{"compound": "Ni3Ag", "space_group": "Pm-3m", "method": "HSE06", "D(E) averaged from about 0.2 eV below to about 0.2 eV above E_F [states/eV per atom]": 0.627, "spin polarisation near the Fermi level [%]": -63.03, "c44 [GPa]": 98.52, "maximum local spin moment [Bohr magnetons]": 0.774}
{"compound": "Mg3HgO4", "space_group": "P3m1, no. 156", "method": "SevenNet-l3i5+D3(BJ) (machine-learned potential)", "c44 [GPa]": 21.90, "Poisson's ratio from the Hill-averaged bulk and shear moduli": 0.368, "polycrystalline longitudinal sound velocity [km s⁻¹]": 5.267, "v_t (polycrystal) [km s⁻¹]": 2.410, "θ_D from elastic constants [K]": 340.7}